Simulation summary

LAK ΔSCF on r2SCAN geometries run on InGaZnO4 in a low-density amorphous state at 5.24 g/cm³, Zn atom (with a share of the trapped electrons; neighbours O at 1.92, 1.95 and 2.41 Å; nearest metal Ga at 2.57 Å; 1.67 Å from the defect) at an O vacancy (charge 0; the missing O was bonded to 1 In, 2 Ga and 1 Zn; nearest metals Zn at 1.7 Å, Ga at 1.8 Å, Ga at 1.9 Å, In at 2.5 Å and Zn at 3.7 Å) (remark: not checked against measurements; a learned potential made the glass) finished: Zn 2p chemical shift in binding energy, referenced to the average of all Zn sites in the defect-free film = 0.03 eV